DFT results

In the lab, ZnO (P63mc) shows an electronic permittivity of 3.75 (wurtzite), a refractive index of 2.01 (at 633 nm) and a size of the birefringence of 0.016 (zincite, at 589 nm, uniaxial positive). According to r2SCAN, zinc(II) oxide has a high-frequency dielectric constant ε∞ of 4.37, an ionic dielectric constant of 4.74, an index of refraction of 2.09, an optical birefringence of 0.014, a sub-gap reflectivity R of 0.125 and a high-frequency polarizability α∞ of 2.98 Å³ per formula unit.